Computed values

Compound & Symmetry & Case & Theory & Remark & Result \\
\hline
GaSb (gallium antimonide) & F$\bar{4}$3m & substitutional Se solute on the Sb site at a coherent (111) twin boundary, ortho-twin, in the +1 charge state & PBEsol on r²SCAN geometries & not checked against measurements & dopant segregation energy at the site closest to the fault plane, taken from the side of the polar fault with the lower dopant energy, negative values meaning segregation is favored -0.018 eV \\
CoCp(CO)2 adsorbed on bare CoSi2(111), ending in a Si-Co-Si trilayer & - & molecularly adsorbed at 0.91 per nm² & r²SCAN+rVV10 & not checked against measurements; partly dissociated, with a bond stretched by over 18% & adsorption energy E$_{ads}$ (negative = exothermic) -1.85 eV \\
ligand redistribution MoF$_6$(g) + TiCl$_4$(g) → MoClF$_5$(g) + TiCl$_3$F(g) & - & - & PW6B95-D3(BJ)//ωB97X-D3(BJ) (ωB97X-V for some structures) & not checked against measurements & enthalpy change at 298 K from the separated reactants to the singlet activated complex of step 1 of 2 33.9 kJ/mol \\
gas-phase dissociative ionization e⁻ + MoCpCl2 → MoCpCl + Cl⁺ + 2 e⁻ & - & - & ωB97M-V//ωB97X-D3(BJ) & not checked against measurements & 0 K thermochemical limit for the reaction 16.89 eV \\